Within ωB97M-V//r2SCAN+rVV10, the reaction H* + H* → H2(g) (recombinative desorption; both atoms leave one Si atom) with both atoms from the first of two neighbouring top atoms that aren't dimerised (SiH-H and SiH-H) on H-terminated Si(001)-(2×1) under −1.5% biaxial strain (in-plane supercell area 2.29 nm²) (remark: r2SCAN+rVV10 missed its lab check on barriers; a higher saddle may lie on the way; includes a rearrangement after desorption) is found to have an overall kinetic barrier for reaction and desorption (largest cumulative climb between any state and a later one) of 2.04 eV.
Within rev-vdW-DF2, N penetration into Mo(111) (N coverage 9.7 nm⁻² (5 per cell), least strongly bound atom, lowest-energy adsorption site → lowest-energy subsurface site (depth ≤ 2.15 Å), others stay on the surface) (remark: not checked against measurements; the layer reconstructs the surface, and other reconstructions may be lower; a whole plane shifted sideways, so it may depend on the slab's size; the saddle leads to a state with another adatom moved) is found to have an overall activation energy (no ZPE) of 2.04 eV.
The reaction O-H* + SiH3(NiPr2) → O-SiH3* + HNiPr2 (first ligand exchange) on hydroxylated monoclinic ZrO2(-111) with 2.3 singly coordinated (terminal) OH, 2.3 bridging OH and 2.3 H2O per nm² (in-plane supercell area 1.33 nm²) was studied in RPBE//r2SCAN+rVV10 (remark: r2SCAN+rVV10 missed its lab check on barriers; other bonds change too; the path ends above the lowest product, and the step's own rise may be far lower), where its overall kinetic barrier for reaction and desorption (largest cumulative climb between any state and a later one) equals 1.09 eV.
inward diffusion of H at the ferromagnetic Co(0001) surface (the most weakly bound atom of an adsorbed layer of 14.7 H atoms/nm² (7 per cell), with the others left on the surface, from its most stable site on the surface to that up to 2.15 Å deep) was studied in rev-vdW-DF2 (remark: not checked against measurements; the saddle leads to a state with another adatom moved), where its overall activation energy (no ZPE) equals 0.80 eV, its ΔE_ZPE (transition state minus initial state) equals 0.02 eV and its pre-exponential factor at 300 °C equals 9.7e+12 s⁻¹.
Within rev-vdW-DF2, O penetration into Pt(111) (10.6 O/nm² adlayer (5/cell), weakest-bound atom, subsurface ≤ 2.15 Å deep → 2.15–4.3 Å deep, most stable site of each range, rest on the surface) (remark: not checked against measurements; the layer reconstructs the surface, and other reconstructions may be lower; the saddle leads to a state with a displaced host atom) is found to have an overall activation energy (no ZPE) of 0.88 eV, a ΔE_ZPE (transition state minus initial state) of -0.04 eV and a pre-exponential factor at 300 °C of 9.7e+12 s⁻¹.
Within r2SCAN+rVV10 on rescaled rev-vdW-DF2 geometries, inward migration of H at the mixed Si/Ti-terminated (131) surface of C54-TiSi2 (axes a < b < c, the most weakly bound atom of an adsorbed layer of 9.5 H atoms/nm² (7 per cell), with the others left on the surface, from its most stable site on the surface to that up to 2.15 Å deep) (remark: not checked against measurements) is found to have an overall activation energy (no ZPE) of 0.94 eV.
The ligand transfer F* + SiCl4 → Cl* + SiFCl3, which hands Cl to a top Zr atom (originally bonded to 6 F; already with 2 Cl in place of as many F) on β-ZrF4 (100) surface (1.54 nm² slab cell) was studied in rev-vdW-DF2//r2SCAN+rVV10 (remark: r2SCAN+rVV10 missed its lab check on barriers; includes a rearrangement after desorption), where its overall barrier height with desorption, max(Ej − Ei) for state j after state i equals 1.54 eV.
The ligand transfer F* + SiCl4 → Cl* + SiFCl3, which hands Cl to the added Ga atom (originally bonded to 6 F) on (01-12) GaF3 with one additional GaF3 unit (2.01 nm² slab cell) was studied in r2SCAN+rVV10 (remark: this method missed its lab check on barriers; includes a rearrangement after desorption; the barrier may be largely the molecule's release from another site), where its overall barrier height with desorption, max(Ej − Ei) for state j after state i equals 0.76 eV.
migration of the O atom deeper into RuAl at its Al-terminated (100) surface (O coverage 5.6 nm⁻² (4 per cell), least strongly bound atom, lowest-energy adsorption site → lowest-energy subsurface site (depth ≤ 2.15 Å), others stay on the surface) was studied in BEEF-vdW on rescaled rev-vdW-DF2 geometries (remark: not checked against measurements; the saddle leads to a state with another adatom moved), where its overall activation energy (no ZPE) equals 3.23 eV.
O penetration into W(100) (1.2 O atoms/nm², from the lowest-energy site within 2.15 Å below the surface to the lowest-energy site at a depth of 2.15–4.3 Å) was studied in r2SCAN+rVV10 on rescaled rev-vdW-DF2 geometries (remark: the same calculation in rev-vdW-DF2 missed its lab check), where its overall activation energy (no ZPE) equals 0.52 eV.
Within r2SCAN+rVV10 on rescaled rev-vdW-DF2 geometries, H diffusion away from the bulk at the Si-terminated TaSi2(10-12) surface (9.8 H/nm² adlayer (10 per cell), initial state: weakest-bound atom at its most stable site up to 2.15 Å deep, final state: at its most stable surface site, others adsorbed throughout) (remark: not checked against measurements; metastable, as a structure with another adatom moved lies lower) is found to have an overall activation energy (no ZPE) of 0.25 eV.
Within rev-vdW-DF2, B diffusion away from the bulk at the Si-terminated PtSi(011) surface (cell axes with b < a < c, 1.3 B/nm², from the most stable site within the top 2.37 Å out to the most stable site on the surface) (remark: not checked against measurements; a host atom moved far off its site; a lower route may have been missed; the saddle leads to a state with a displaced host atom) is found to have an overall activation energy (no ZPE) of 0.70 eV, a ΔE_ZPE (transition state minus initial state) of -0.05 eV and a pre-exponential factor at 300 °C of 1.3e+13 s⁻¹.